Computed values

formula  symmetry  system  theory  remark  result
SrPdAs  P63/mmc  r2SCAN structure  PBEsol + Boltzmann transport with a constant relaxation time  the same calculation in r2SCAN missed its lab check on Hall coefficients for a constant mean free path; so anisotropic that a polycrystal's value can lie far from the mean  295 K ordinary Hall coeff. (low field, B along a, − for electrons, + for holes) 1.90 ×10⁻¹⁰ m³/C; ordinary weak-field Hall coefficient at 295 K with the field along the c axis (negative for electron-like carriers) 4.55 ×10⁻¹⁰ m³/C; orientationally averaged weak-field ordinary Hall coefficient at 295 K 2.79 ×10⁻¹⁰ m³/C
monoclinic CoGe  C2/m  r2SCAN structure, axes b < c < a  PBEsol + Boltzmann transport with a constant mean free path  the same calculation in r2SCAN missed its lab check; so anisotropic that a polycrystal's value can lie far from the mean  orientationally averaged weak-field ordinary Hall coefficient at 295 K 0.629 ×10⁻¹⁰ m³/C
K3Au5Pb  No. 74  structure optimized with r2SCAN, axes chosen so that b > c > a  PBEsol + Boltzmann transport with a constant relaxation time  the same calculation in r2SCAN missed its lab check on Hall coefficients for a constant mean free path; a component's sign depends on the scattering that is assumed; so anisotropic that a polycrystal's value can lie far from the mean  295 K ordinary Hall coeff. (low field, B along a, − for electrons, + for holes) -46.1 ×10⁻¹⁰ m³/C; low-field Hall coefficient R0 for H ∥ b at T = 295 K 5.39 ×10⁻¹⁰ m³/C; ordinary weak-field Hall coefficient at 295 K with the field along the c axis (negative for electron-like carriers) -16.3 ×10⁻¹⁰ m³/C; orientationally averaged weak-field ordinary Hall coefficient at 295 K -19.0 ×10⁻¹⁰ m³/C
Rb3Au7  No. 65  structure optimized with r2SCAN, axes chosen so that b > c > a  r2SCAN with spin–orbit coupling + Boltzmann transport with a constant relaxation time  the same calculation in r2SCAN missed its lab check on Hall coefficients for a constant mean free path; a component's sign depends on the scattering that is assumed; so anisotropic that a polycrystal's value can lie far from the mean  295 K ordinary Hall coeff. (low field, B along a, − for electrons, + for holes) -4.91 ×10⁻¹⁰ m³/C; low-field Hall coefficient R0 for H ∥ b at T = 295 K -0.816 ×10⁻¹⁰ m³/C; ordinary weak-field Hall coefficient at 295 K with the field along the c axis (negative for electron-like carriers) 10.3 ×10⁻¹⁰ m³/C; orientationally averaged weak-field ordinary Hall coefficient at 295 K 1.53 ×10⁻¹⁰ m³/C
Ba7Al13  No. 164  DFT-r2SCAN optimised crystal structure  HSE06 + Boltzmann transport with a constant mean free path  the same calculation in r2SCAN missed its lab check; a component's sign depends on the scattering that is assumed; so anisotropic that a polycrystal's value can lie far from the mean  295 K ordinary Hall coeff. (low field, B along a, − for electrons, + for holes) 6.64 ×10⁻¹⁰ m³/C; ordinary weak-field Hall coefficient at 295 K with the field along the c axis (negative for electron-like carriers) 2.49 ×10⁻¹⁰ m³/C; orientationally averaged weak-field ordinary Hall coefficient at 295 K 5.25 ×10⁻¹⁰ m³/C
B2 IrAl  No. 221  DFT-r2SCAN optimised crystal structure  LAK + Boltzmann transport with a constant relaxation time  the same calculation in r2SCAN missed its lab check on Hall coefficients for a constant mean free path; the mean Hall coefficient's sign depends on the scattering that is assumed  normal Hall coefficient at 295 K (low field, negative for n-type conduction) 0.258 ×10⁻¹⁰ m³/C
ZrAu3  No. 59  structure optimized with r2SCAN, axes chosen so that b > c > a  r2SCAN + Boltzmann transport with a constant relaxation time  this method missed its lab check on Hall coefficients for a constant mean free path; the mean Hall coefficient's sign depends on the scattering that is assumed; so anisotropic that a polycrystal's value can lie far from the mean  295 K ordinary Hall coeff. (low field, B along a, − for electrons, + for holes) -3.12 ×10⁻¹⁰ m³/C; low-field Hall coefficient R0 for H ∥ b at T = 295 K -1.19 ×10⁻¹⁰ m³/C; ordinary weak-field Hall coefficient at 295 K with the field along the c axis (negative for electron-like carriers) -1.33 ×10⁻¹⁰ m³/C; orientationally averaged weak-field ordinary Hall coefficient at 295 K -1.88 ×10⁻¹⁰ m³/C
Hf5NiSb3  No. 193  DFT-r2SCAN optimised crystal structure  HSE06 + Boltzmann transport with a constant mean free path  the same calculation in r2SCAN missed its lab check; the mean Hall coefficient's sign depends on the scattering that is assumed; so anisotropic that a polycrystal's value can lie far from the mean  295 K ordinary Hall coeff. (low field, B along a, − for electrons, + for holes) 3.69 ×10⁻¹⁰ m³/C; ordinary weak-field Hall coefficient at 295 K with the field along the c axis (negative for electron-like carriers) 3.59 ×10⁻¹⁰ m³/C; orientationally averaged weak-field ordinary Hall coefficient at 295 K 3.65 ×10⁻¹⁰ m³/C
B2 LiAg  -  DFT-r2SCAN optimised crystal structure  r2SCAN with spin–orbit coupling + Boltzmann transport with a constant mean free path  the same calculation in r2SCAN missed its lab check  normal Hall coefficient at 295 K (low field, negative for n-type conduction) -1.19 ×10⁻¹⁰ m³/C
InMo6Se8 Chevrel phase  -  DFT-r2SCAN optimised crystal structure  PBEsol + Boltzmann transport with a constant mean free path  the same calculation in r2SCAN missed its lab check; a component's sign depends on the scattering that is assumed  295 K ordinary Hall coeff. (low field, B along a, − for electrons, + for holes) -1.16 ×10⁻¹⁰ m³/C; ordinary weak-field Hall coefficient at 295 K with the field along the c axis (negative for electron-like carriers) -7.21 ×10⁻¹⁰ m³/C; orientationally averaged weak-field ordinary Hall coefficient at 295 K -3.18 ×10⁻¹⁰ m³/C
YNi12B6  No. 166  DFT-r2SCAN optimised crystal structure  PBEsol + Boltzmann transport with a constant relaxation time  the same calculation in r2SCAN missed its lab check on Hall coefficients for a constant mean free path  295 K ordinary Hall coeff. (low field, B along a, − for electrons, + for holes) -0.869 ×10⁻¹⁰ m³/C; ordinary weak-field Hall coefficient at 295 K with the field along the c axis (negative for electron-like carriers) 1.54 ×10⁻¹⁰ m³/C; orientationally averaged weak-field ordinary Hall coefficient at 295 K -0.067 ×10⁻¹⁰ m³/C
SrIn3  No. 194  DFT-r2SCAN optimised crystal structure  LAK + Boltzmann transport with a constant mean free path  the same calculation in r2SCAN missed its lab check  295 K ordinary Hall coeff. (low field, B along a, − for electrons, + for holes) 2.49 ×10⁻¹⁰ m³/C; ordinary weak-field Hall coefficient at 295 K with the field along the c axis (negative for electron-like carriers) 7.74 ×10⁻¹⁰ m³/C; orientationally averaged weak-field ordinary Hall coefficient at 295 K 4.24 ×10⁻¹⁰ m³/C
Ca2Hg  No. 62  at the r2SCAN equilibrium geometry, lattice constants ordered b < a < c  r2SCAN with spin–orbit coupling + Boltzmann transport with a constant mean free path  the same calculation in r2SCAN missed its lab check; so anisotropic that a polycrystal's value can lie far from the mean  295 K ordinary Hall coeff. (low field, B along a, − for electrons, + for holes) -9.74 ×10⁻¹⁰ m³/C; low-field Hall coefficient R0 for H ∥ b at T = 295 K -26.8 ×10⁻¹⁰ m³/C; ordinary weak-field Hall coefficient at 295 K with the field along the c axis (negative for electron-like carriers) -6.59 ×10⁻¹⁰ m³/C; orientationally averaged weak-field ordinary Hall coefficient at 295 K -14.4 ×10⁻¹⁰ m³/C
YNi2Si2  I4/mmm  r2SCAN structure  PBEsol + Boltzmann transport with a constant relaxation time  the same calculation in r2SCAN missed its lab check on Hall coefficients for a constant mean free path; the mean Hall coefficient's sign depends on the scattering that is assumed  295 K ordinary Hall coeff. (low field, B along a, − for electrons, + for holes) 1.42 ×10⁻¹⁰ m³/C; ordinary weak-field Hall coefficient at 295 K with the field along the c axis (negative for electron-like carriers) -1.48 ×10⁻¹⁰ m³/C; orientationally averaged weak-field ordinary Hall coefficient at 295 K 0.455 ×10⁻¹⁰ m³/C
Y2Ni2In  Cmmm  r2SCAN structure, axes c < a < b  LAK + Boltzmann transport with a constant mean free path  the same calculation in r2SCAN missed its lab check; a component's sign depends on the scattering that is assumed; so anisotropic that a polycrystal's value can lie far from the mean  295 K ordinary Hall coeff. (low field, B along a, − for electrons, + for holes) -3.27 ×10⁻¹⁰ m³/C; low-field Hall coefficient R0 for H ∥ b at T = 295 K -0.114 ×10⁻¹⁰ m³/C; ordinary weak-field Hall coefficient at 295 K with the field along the c axis (negative for electron-like carriers) 0.691 ×10⁻¹⁰ m³/C; orientationally averaged weak-field ordinary Hall coefficient at 295 K -0.898 ×10⁻¹⁰ m³/C
SrRh6As4  P-6m2  r2SCAN structure  HSE06 + Boltzmann transport with a constant relaxation time  the same calculation in r2SCAN missed its lab check on Hall coefficients for a constant mean free path; a component's sign depends on the scattering that is assumed  295 K ordinary Hall coeff. (low field, B along a, − for electrons, + for holes) -2.32 ×10⁻¹⁰ m³/C; ordinary weak-field Hall coefficient at 295 K with the field along the c axis (negative for electron-like carriers) 0.952 ×10⁻¹⁰ m³/C; orientationally averaged weak-field ordinary Hall coefficient at 295 K -1.23 ×10⁻¹⁰ m³/C
In4PbBi3  No. 140  DFT-r2SCAN optimised crystal structure  PBEsol + Boltzmann transport with a constant mean free path  the same calculation in r2SCAN missed its lab check; without dispersion, so weakly bound layers or chains may lie too far apart; so anisotropic that a polycrystal's value can lie far from the mean  295 K ordinary Hall coeff. (low field, B along a, − for electrons, + for holes) 8.74 ×10⁻¹⁰ m³/C; ordinary weak-field Hall coefficient at 295 K with the field along the c axis (negative for electron-like carriers) 3.52 ×10⁻¹⁰ m³/C; orientationally averaged weak-field ordinary Hall coefficient at 295 K 7.00 ×10⁻¹⁰ m³/C
orthorhombic Pt3Si  -  r²SCAN geometry, c < a < b setting  r2SCAN with spin–orbit coupling + Boltzmann transport with a constant mean free path  the same calculation in r2SCAN missed its lab check; a component's sign depends on the scattering that is assumed  295 K ordinary Hall coeff. (low field, B along a, − for electrons, + for holes) 4.66 ×10⁻¹⁰ m³/C; low-field Hall coefficient R0 for H ∥ b at T = 295 K 2.08 ×10⁻¹⁰ m³/C; ordinary weak-field Hall coefficient at 295 K with the field along the c axis (negative for electron-like carriers) 6.26 ×10⁻¹⁰ m³/C; orientationally averaged weak-field ordinary Hall coefficient at 295 K 4.33 ×10⁻¹⁰ m³/C
SrAu2In2  No. 62  at the r2SCAN equilibrium geometry, lattice constants ordered b < a < c  HSE06 + Boltzmann transport with a constant relaxation time  the same calculation in r2SCAN missed its lab check on Hall coefficients for a constant mean free path  295 K ordinary Hall coeff. (low field, B along a, − for electrons, + for holes) 1.37 ×10⁻¹⁰ m³/C; low-field Hall coefficient R0 for H ∥ b at T = 295 K -2.60 ×10⁻¹⁰ m³/C; ordinary weak-field Hall coefficient at 295 K with the field along the c axis (negative for electron-like carriers) 2.83 ×10⁻¹⁰ m³/C; orientationally averaged weak-field ordinary Hall coefficient at 295 K 0.535 ×10⁻¹⁰ m³/C
ScAgGe  No. 189  DFT-r2SCAN optimised crystal structure  r2SCAN with spin–orbit coupling + Boltzmann transport with a constant relaxation time  the same calculation in r2SCAN missed its lab check on Hall coefficients for a constant mean free path; the mean Hall coefficient's sign depends on the scattering that is assumed; so anisotropic that a polycrystal's value can lie far from the mean  295 K ordinary Hall coeff. (low field, B along a, − for electrons, + for holes) -2.70 ×10⁻¹⁰ m³/C; ordinary weak-field Hall coefficient at 295 K with the field along the c axis (negative for electron-like carriers) 88.4 ×10⁻¹⁰ m³/C; orientationally averaged weak-field ordinary Hall coefficient at 295 K 27.7 ×10⁻¹⁰ m³/C
Ni2Zn3Ge  No. 227  DFT-r2SCAN optimised crystal structure  LAK + Boltzmann transport with a constant relaxation time  the same calculation in r2SCAN missed its lab check on Hall coefficients for a constant mean free path  normal Hall coefficient at 295 K (low field, negative for n-type conduction) 2.21 ×10⁻¹⁰ m³/C
Mg2Cu  No. 70  crystal structure from r²SCAN, cell edges a, b, c in order of increasing length  r2SCAN + Boltzmann transport with a constant mean free path  this method missed its lab check; the bands' parts of the mean Hall coefficient nearly cancel, so unequal scattering could change even its sign  295 K ordinary Hall coeff. (low field, B along a, − for electrons, + for holes) 1.48 ×10⁻¹⁰ m³/C; low-field Hall coefficient R0 for H ∥ b at T = 295 K 1.32 ×10⁻¹⁰ m³/C; ordinary weak-field Hall coefficient at 295 K with the field along the c axis (negative for electron-like carriers) -3.72 ×10⁻¹⁰ m³/C; orientationally averaged weak-field ordinary Hall coefficient at 295 K -0.303 ×10⁻¹⁰ m³/C
beta-thallium  -  DFT-r2SCAN optimised crystal structure  r2SCAN with spin–orbit coupling + Boltzmann transport with a constant mean free path  the same calculation in r2SCAN missed its lab check; the lattice has imaginary phonons at 295 K in one or more functionals  normal Hall coefficient at 295 K (low field, negative for n-type conduction) 0.859 ×10⁻¹⁰ m³/C
Zr2Al3  No. 43  r²SCAN geometry, c < a < b setting  r2SCAN + Boltzmann transport with a constant mean free path  this method missed its lab check; so anisotropic that a polycrystal's value can lie far from the mean  295 K ordinary Hall coeff. (low field, B along a, − for electrons, + for holes) 4.72 ×10⁻¹⁰ m³/C; low-field Hall coefficient R0 for H ∥ b at T = 295 K 2.55 ×10⁻¹⁰ m³/C; ordinary weak-field Hall coefficient at 295 K with the field along the c axis (negative for electron-like carriers) 6.70 ×10⁻¹⁰ m³/C; orientationally averaged weak-field ordinary Hall coefficient at 295 K 4.66 ×10⁻¹⁰ m³/C
gallium-I  -  structure optimized with r2SCAN, axes chosen so that b > c > a  LAK + Boltzmann transport with a constant mean free path  the same calculation in r2SCAN missed its lab check; a component's sign depends on the scattering that is assumed; so anisotropic that a polycrystal's value can lie far from the mean  295 K ordinary Hall coeff. (low field, B along a, − for electrons, + for holes) -0.473 ×10⁻¹⁰ m³/C; low-field Hall coefficient R0 for H ∥ b at T = 295 K 3.27 ×10⁻¹⁰ m³/C; ordinary weak-field Hall coefficient at 295 K with the field along the c axis (negative for electron-like carriers) -7.47 ×10⁻¹⁰ m³/C; orientationally averaged weak-field ordinary Hall coefficient at 295 K -1.56 ×10⁻¹⁰ m³/C
TlCu6S4  No. 139  DFT-r2SCAN optimised crystal structure  HSE06 + Boltzmann transport with a constant mean free path  the same calculation in r2SCAN missed its lab check; so anisotropic that a polycrystal's value can lie far from the mean  295 K ordinary Hall coeff. (low field, B along a, − for electrons, + for holes) 5.66 ×10⁻¹⁰ m³/C; ordinary weak-field Hall coefficient at 295 K with the field along the c axis (negative for electron-like carriers) 10.4 ×10⁻¹⁰ m³/C; orientationally averaged weak-field ordinary Hall coefficient at 295 K 7.23 ×10⁻¹⁰ m³/C
lithium-intercalated graphite (LiC6)  -  DFT-r2SCAN optimised crystal structure  HSE06 + Boltzmann transport with a constant relaxation time  the same calculation in r2SCAN missed its lab check on Hall coefficients for a constant mean free path; so anisotropic that a polycrystal's value can lie far from the mean  295 K ordinary Hall coeff. (low field, B along a, − for electrons, + for holes) -2.69 ×10⁻¹⁰ m³/C; ordinary weak-field Hall coefficient at 295 K with the field along the c axis (negative for electron-like carriers) 0.449 ×10⁻¹⁰ m³/C; orientationally averaged weak-field ordinary Hall coefficient at 295 K -1.65 ×10⁻¹⁰ m³/C
BaZnGe  No. 194  DFT-r2SCAN optimised crystal structure  PBEsol + Boltzmann transport with a constant mean free path  the same calculation in r2SCAN missed its lab check; the mean Hall coefficient's sign depends on the scattering that is assumed; so anisotropic that a polycrystal's value can lie far from the mean  295 K ordinary Hall coeff. (low field, B along a, − for electrons, + for holes) -20.5 ×10⁻¹⁰ m³/C; ordinary weak-field Hall coefficient at 295 K with the field along the c axis (negative for electron-like carriers) 7.95 ×10⁻¹⁰ m³/C; orientationally averaged weak-field ordinary Hall coefficient at 295 K -11.0 ×10⁻¹⁰ m³/C
NbNiB2  No. 62  at the r2SCAN equilibrium geometry, lattice constants ordered b < a < c  HSE06 + Boltzmann transport with a constant mean free path  the same calculation in r2SCAN missed its lab check; so anisotropic that a polycrystal's value can lie far from the mean  295 K ordinary Hall coeff. (low field, B along a, − for electrons, + for holes) -2.71 ×10⁻¹⁰ m³/C; low-field Hall coefficient R0 for H ∥ b at T = 295 K 8.09 ×10⁻¹⁰ m³/C; ordinary weak-field Hall coefficient at 295 K with the field along the c axis (negative for electron-like carriers) 1.38 ×10⁻¹⁰ m³/C; orientationally averaged weak-field ordinary Hall coefficient at 295 K 2.25 ×10⁻¹⁰ m³/C
Zr2Si (dizirconium silicide)  No. 140  DFT-r2SCAN optimised crystal structure  LAK + Boltzmann transport with a constant mean free path  the same calculation in r2SCAN missed its lab check; a component's sign depends on the scattering that is assumed; so anisotropic that a polycrystal's value can lie far from the mean  295 K ordinary Hall coeff. (low field, B along a, − for electrons, + for holes) -0.255 ×10⁻¹⁰ m³/C; ordinary weak-field Hall coefficient at 295 K with the field along the c axis (negative for electron-like carriers) 9.60 ×10⁻¹⁰ m³/C; orientationally averaged weak-field ordinary Hall coefficient at 295 K 3.03 ×10⁻¹⁰ m³/C
LaPt4Ge12  Im-3  r2SCAN structure  PBEsol + Boltzmann transport with a constant mean free path  the same calculation in r2SCAN missed its lab check  normal Hall coefficient at 295 K (low field, negative for n-type conduction) 2.19 ×10⁻¹⁰ m³/C
CoGa3  No. 136  DFT-r2SCAN optimised crystal structure  r2SCAN + Boltzmann transport with a constant mean free path  this method missed its lab check; the mean Hall coefficient's sign depends on the scattering that is assumed; the bands' parts of the mean Hall coefficient nearly cancel, so unequal scattering could change even its sign  295 K ordinary Hall coeff. (low field, B along a, − for electrons, + for holes) 6.95 ×10⁻¹⁰ m³/C; ordinary weak-field Hall coefficient at 295 K with the field along the c axis (negative for electron-like carriers) -12.9 ×10⁻¹⁰ m³/C; orientationally averaged weak-field ordinary Hall coefficient at 295 K 0.334 ×10⁻¹⁰ m³/C